perovskite SrTiO3 with 1 Mg_Ti and 1 W_Ti substitutions in 4 formula units, lowest-energy configuration found, zero stress, space group P-1, pseudocubic axes with a ≤ b ≤ c | PBEsol on r2SCAN+rVV10 geometries (remark: not checked against measurements; its symmetry isn't settled) | avg. O Born effective charge (BEC, aa component): -2.80 e | bb component of the Born effective charge tensor averaged over O sites: -2.80 e | mean Z*_cc(O): -2.83 e
perovskite SrTiO3, (110) film at -2% biaxial strain, space group Imm2, pseudocubic axes a ≤ b | PBEsol on r2SCAN+rVV10 geometries (remark: not checked against measurements) | avg. O Born effective charge (BEC, aa component): -3.25 e | bb component of the Born effective charge tensor averaged over O sites: -3.25 e | mean Z*_cc(O): -3.30 e